Simulation summary

polar o-phase ZrO2 (Pca2_1) doped with Al on 6.25% of cation sites, with 1.56% of the O sites vacant for charge compensation and a further 3.12% vacant uncompensated, zero pressure, one Zr30Al2O61 SQS by PBEsol (remark: not checked against measurements) → average clamped static dielectric constant 27.2, one third of the trace of the optical dielectric tensor 6.06, ε_a at fixed strain (static, long axis) 22.6, static relative permittivity ε_r along the b axis at constant strain 28.8, static dielectric constant parallel to the polarization axis c at constant strain 30.2
HfO2, polar orthorhombic phase (Pca21), (011) thin film under -2% biaxial strain by LDA (remark: not checked against measurements) → average clamped static dielectric constant 20.2, ε_⊥ (static, normal to the film plane, fixed strain) 21.8, one third of the trace of the optical dielectric tensor 5.17, ε_a at fixed strain (static, long axis) 17.8, static relative permittivity ε_r along the b axis at constant strain 22.7, static dielectric constant parallel to the polarization axis c at constant strain 20.2
perovskite SrTiO3 with 1 Ti replaced by Zr in a supercell of 4 formula units, film orientation: (001), biaxial strain: +2%, space group: P1, axes: pseudocubic with a ≤ b, single domain, temperature: 0 K, fixed strain by r²SCAN+rVV10 with PBEsol's Born charges and ε∞ (remark: this method missed its lab check; for one orientation of the dopants; the cell is polar, so this may be a frozen ferroelectric's response; omits the quantum motion that keeps real SrTiO3 non-polar) → isotropic average of the static dielectric tensor 63.2, static k value in the film thickness direction 73.7, static ε_r (E ∥ a) 56.3, static dielectric constant along b 59.6, static k value in the c direction 73.8
tetragonal (P42/nmc) Hf0.5Zr0.5O2 with V on 12.5% of the cation sites and N on 6.25% of the anion sites, stress-free, one quasi-random Hf14Zr14V4O60N4 cell by r2SCAN (remark: the same calculation in r2SCAN+rVV10 missed its lab check; the tetragonal cell is distorted, and is tetragonal only on average) → average clamped static dielectric constant 37.8, minimum principal value of the static relative permittivity tensor at fixed strain 20.4, intermediate principal static dielectric constant at constant strain 41.6, ε_max^S (static, largest principal value) 51.4
polar orthorhombic (Pca21) Hf0.5Zr0.5O2 with Al on 6.25% of the cation sites, Ge on 3.12% of the cation sites and compensating vacancies on 1.56% of the O sites, stress-free, one quasi-random Zr15Hf14Al2GeO63 cell by r²SCAN+rVV10 → average clamped static dielectric constant 27.2, ε_a at fixed strain (static, long axis) 19.6, static relative permittivity ε_r along the b axis at constant strain 26.6, static dielectric constant parallel to the polarization axis c at constant strain 35.4
polar orthorhombic (Pca21) Hf0.25Zr0.75O2 with uncompensated vacancies on 6.25% of the O sites, stress-free, one quasi-random Zr24Hf8O60 cell by r2SCAN (remark: not checked against measurements) → average clamped static dielectric constant 25.2, one third of the trace of the optical dielectric tensor 6.01, ε_a at fixed strain (static, long axis) 21.7, static relative permittivity ε_r along the b axis at constant strain 26.7, static dielectric constant parallel to the polarization axis c at constant strain 27.2
monoclinic P21/c HfO2 co-doped with La (3.12%) and Nb (3.12%) on the cation sublattice, zero pressure, one Hf30LaNbO64 SQS by r²SCAN+rVV10 → average clamped static dielectric constant 18.2, minimum principal value of the static relative permittivity tensor at fixed strain 14.8, intermediate principal static dielectric constant at constant strain 19.0, ε_max^S (static, largest principal value) 20.8
ZrO2:Y (Pca2₁, 12.5% cation-site substitution, 3.12% of O sites vacant for charge balance), (001) film, in-plane biaxial strain +2%, a single quasi-random Zr28Y4O62 configuration by LDA (remark: not checked against measurements; a more distorted form of the stress-free polar phase is lower) → average clamped static dielectric constant 26.3, ε_⊥ (static, normal to the film plane, fixed strain) 29.2, one third of the trace of the optical dielectric tensor 5.27, ε_a at fixed strain (static, long axis) 22.0, static relative permittivity ε_r along the b axis at constant strain 27.6, static dielectric constant parallel to the polarization axis c at constant strain 29.2
ZrO2:Cd (Pca2₁, 9.38% cation-site substitution, 4.69% of O sites vacant for charge balance), zero pressure, one Zr29Cd3O61 SQS by PBEsol (remark: the polar phase is strongly distorted; linear only in small fields) → average clamped static dielectric constant 33.3, ε_a at fixed strain (static, long axis) 26.0, static relative permittivity ε_r along the b axis at constant strain 29.9, static dielectric constant parallel to the polarization axis c at constant strain 44.0
monoclinic (P21/c) HfO2 with Gd on 6.25% of the cation sites and compensating vacancies on 1.56% of the O sites, stress-free, one quasi-random Hf30Gd2O63 cell by r2SCAN → average clamped static dielectric constant 17.5, minimum principal value of the static relative permittivity tensor at fixed strain 14.9, intermediate principal static dielectric constant at constant strain 18.0, ε_max^S (static, largest principal value) 19.7
Ce-doped m-Hf0.25Zr0.75O2 (P21/c), 3.12 cat% Ce, zero pressure, one Zr24Hf7CeO64 SQS by r2SCAN → average clamped static dielectric constant 20.0, minimum principal value of the static relative permittivity tensor at fixed strain 16.6, intermediate principal static dielectric constant at constant strain 20.8, ε_max^S (static, largest principal value) 22.6
t-phase (P42/nmc) Hf0.25Zr0.75O2 with an uncompensated O-vacancy concentration of 3.12% of O sites, zero pressure, one Zr24Hf8O62 SQS by r²SCAN+rVV10 (remark: this method missed its lab check) → average clamped static dielectric constant 52.4, minimum principal value of the static relative permittivity tensor at fixed strain 18.3, intermediate principal static dielectric constant at constant strain 68.8, ε_max^S (static, largest principal value) 70.0